DFT results

Ni diffusion along the Σ5 (001) twist grain boundary in fcc Cu by DFT-r2SCAN (remark: this method missed its lab check; may depend on the cell's width) -> segregation energy from its most stable site in bulk Cu (negative if bound) 0.01 eV
amorphous InGaZnO4 (cooled at 3 K/ps), In atom (bonded to 6 O at 2.09 to 2.32 Å), defect-free, quenched sample 5 by DFT-r2SCAN (remark: such values missed their lab check, which had only other elements; a learned potential made the glass) -> quadrupole coupling C_Q of ¹¹⁵In 145 MHz, field-gradient asymmetry η 0.68
H/Si(100)-(2×1) at 1 ML coverage (one H on each dimerized Si), band of the Si-H stretch of SiH bonded to three Si (one mode per cell) at the reacting site before the step Si-H* + Si(nPr)(OMe)3 → Si-Si(nPr)(OMe)2* + MeOH, 1.2 nm² supercell by rev-vdW-DF2 -> mean length of the stretching bonds 1.505 Å
Bi2Pd3S2 [I213, No. 199], DFT-r2SCAN optimised crystal structure by DFT-PBEsol -> mean Fermi velocity 6.50 ×10⁵ m/s
O on N's site in a stack of amorphous HfO2 between TaN(001) electrodes with 4.8 more O per nm², 0.9 Å from the electrode's outer plane at interface 1, at a site bonded to 1 Hf + 5 Ta, 8.0×10¹³ per cm² by DFT-r2SCAN (remark: one site in one model) -> length of the O atom's shortest bond, to Hf 2.07 Å, Bader charge of the O atom -1.33 e
reaction Ta((CH3)3CN)(N(CH3)2)* → Ta(N(CH3)2)* + (CH3)3CN* on Si-terminated TaSi2(10-12) by harmonic transition-state theory on r2SCAN+rVV10//rev-vdW-DF2 (remark: the same calculation in rev-vdW-DF2 missed its lab check on barriers) -> log10 of the forward rate constant in s⁻¹ (200 °C) -5.0, log10 of the forward rate constant in s⁻¹ (300 °C) -1.8, log10 of the forward rate constant in s⁻¹ (400 °C) 0.4, log10 of the backward rate constant in s⁻¹ (300 °C, per site at unit coverages) 1.2
SiO2(101) (α-cristobalite, 4.9 single silanols/nm²), band of the O-H stretch of weakly hydrogen-bonded OH bonded to Si (4 modes per cell), 1.6 nm² supercell by HSE06-D3(BJ) (remark: such values missed their lab check in r2SCAN+rVV10) -> harmonic wavenumber (intensity-weighted mean) 3776 cm-1
half-Heusler MgPdSb by DFT-PBEsol (remark: not checked against measurements) -> product ρλ of resistivity and mean free path (constant mean free path) 11.3 ×10⁻¹⁶ Ω m²
gaseous HfF2⁻, doublet, anion of: hafnium difluoride by ωB97X-D3(BJ) -> Hf-F distance (center to ligand) 1.980 Å, F-Hf-F angle 169 degrees
TiNiSi-type LaPtSn, r2SCAN cell and atomic positions, with c > a > b by HSE06 + Boltzmann transport with a constant mean free path (remark: the same calculation in r2SCAN missed its lab check; the mean Hall coefficient's sign depends on the scattering that is assumed; so anisotropic that a polycrystal's value can lie far from the mean) -> ordinary weak-field Hall coefficient at 295 K (negative if electron-like) (field along a) 5.00 ×10⁻¹⁰ m³/C, ordinary weak-field Hall coefficient at 295 K (negative if electron-like) (field along b) -6.10 ×10⁻¹⁰ m³/C, ordinary weak-field Hall coefficient at 295 K (negative if electron-like) (field along c) 4.45 ×10⁻¹⁰ m³/C, ordinary weak-field Hall coefficient at 295 K (negative if electron-like) (averaged over directions) 1.11 ×10⁻¹⁰ m³/C
Al(N(CH3)2)2(acac)* → Al(N(CH3)2)2* + acac* on the Al/Sc-terminated Al3Sc(111) surface, acac: acetylacetonate by RPBE//rev-vdW-DF2 (remark: DFT didn't follow the whole path) -> energy of the transition state relative to the gas-phase reactant 1.21 eV
uncovered (111) face of CoSi2 with a terminal silicon–cobalt–silicon trilayer, C atom (bonded to 3 H and C; one of 6 alike) of intact adsorbed SiH2(NHtBu)2, surface concentration Γ = 0.91 nm⁻² by r2SCAN ΔSCF on r2SCAN+rVV10 geometries (remark: its lab check passed, but had no case like this; at best metastable, as a reacted form is lower) -> core-level C 1s binding energy (from the Fermi level, calibrated to one measured line) 284.42 eV